Formula & System & Theory & Remark & Stable charge state q for E_F at valence-band maximum of β-Ga2O3 [e] & Ground-state charge q at the n-type limit (E_F = CBM) of β-Ga2O3 [e] \\
\hline
oxygen vacancy close to the interface between amorphous Al2O3 and (-201) β-Ga2O3 & 1.1 Å from interface 1 on the β-Ga2O3 side, 3-fold Ga-coordinated site & DFT-r2SCAN & one site in one model; shallow levels aren't counted & 2 & 0.00 \\